First-principles data

one-shot HSE06 on r2SCAN+rVV10 orbitals and geometries gives a free-standing (100) film of 6 cation layers cut from polar orthorhombic (Pca21) ZrO2 (polar axis c, 1×2 cell, bare, doped with 1 La for Zr and 1 interstitial H per 51 Å² cell, dopants in the middle layers) (remark: not checked against measurements) a dopant solution energy (H2O and hexagonal La2O3 consumed, monoclinic ZrO2 formed) of 0.567 eV per La.

rev-vdW-DF2 predicts that an ordered monolayer of the sulfonic acid C18H38O3S (R-SO3H → RSO3* + H*, R = octadecyl, H* on a surface anion) on clean α-Al2O3(0001) surface (remark: this kind of calculation missed its lab check) has a SAM packing density with the lowest energy per adsorbate (2.56 vs 3.41 vs 5.11) of 3.41 molecules/nm².